reaction Ru(CH2CHCHCH2)(PhEt)(g) + 26/3 O3(g) → Ru(s) + 12 CO2(g) + 6 H2(g) + 2 H2O(g), PhEt: ethylbenzene
functional: CCSD(T) with measured sublimation enthalpies
reaction enthalpy at 298 K: -69.12 eV

reaction 2 NiCp2(g) + 3 Al(CH3)3(g) → Ni2Al3(s) + 69/14 CpH(g) + 61/14 CH4(g)
functional: ωB97M(2) with measured sublimation enthalpies and rev-vdW-DF2's formation energy of the solid
remark: the same calculation in ωB97M-V missed its lab check
reaction enthalpy at 298 K: -2.82 eV

reaction W(CO)6(g) + chd(g) → W(s) + C6H6(g) + 1/2 CHCCHCHCCH(g) + 3 CO2(g), chd: 1,3-cyclohexadiene
functional: ωB97M(2) with measured sublimation enthalpies
remark: the same calculation in ωB97M-V missed its lab check
reaction enthalpy at 298 K: 0.55 eV

reaction Ti(N(CH3)2)3Cp(g) + 2 SiH3Cl(g) → TiSi2(s) + CpH(g) + 3 CH3NCH2(g) + 3 H2(g) + 2 HCl(g)
functional: ωB97M(2) with measured sublimation enthalpies and rev-vdW-DF2's formation energy of the solid
remark: the same calculation in ωB97M-V missed its lab check
reaction enthalpy at 298 K: 4.84 eV

formation of Mo₅Si₃(s) + 30 CO(g) + 3 H₂(g) + 3 CH₄(g) from 5 Mo(CO)₆(g) + 3 SiH₃CH₃(g)
functional: ωB97M(2) with measured sublimation enthalpies and rev-vdW-DF2's formation energy of the solid
remark: the same calculation in ωB97M-V missed its lab check
reaction enthalpy at 298 K: 11.03 eV

reaction 5 Ti(N(CH$_3$)$_2$)4(g) + 6 Si$_2$Cl$_6$(g) → Ti$_5$Si$_3$(s) + 9 SiCl$_4$(g) + 20 CH$_3$NCH$_2$(g) + 10 H$_2$(g)
functional: ωB97M(2) with measured sublimation enthalpies and rev-vdW-DF2's formation energy of the solid
remark: the same calculation in ωB97M-V missed its lab check
reaction enthalpy at 298 K: 21.34 eV

the reaction Rh(EtCp)(CO)2(g) + 5/14 CH3CH(CH3)OH(g) → Rh(s) + 5/7 cyclo[C(CHCH3)CHCHCHCH](g) + 5/14 CH3C(CH2)OH(g) + 2 CH2CO(g)
functional: CCSD(T) with measured sublimation enthalpies
reaction enthalpy at 298 K: 3.09 eV

reaction Al(CH3CH(CH2)CH3)3(g) + 1/2 [Cu(iPr-amd)]2(g) → CuAl(s) + HiPr-amd(g) + 3 CH3C(CH2)CH3(g) + H2(g), HiPr-amd: N,N'-diisopropylacetamidine, iPr-amd: N,N'-diisopropylacetamidinate
functional: ωB97M-V with measured sublimation enthalpies and rev-vdW-DF2's formation energy of the solid
remark: this method missed its lab check
reaction enthalpy at 298 K: 1.05 eV